Calculated properties

CuTe₂I (#14) by r2SCAN+rVV10 → electron DOS mass 1.77 mₑ, m*e along the lightest axis 0.83 mₑ, largest principal value of the conduction-band effective mass tensor 2.08 mₑ, splitting between the lowest and next conduction bands at the conduction band minimum 0.12 eV, hole DOS mass 7.92 mₑ, mh* along the lightest direction 2.32 mₑ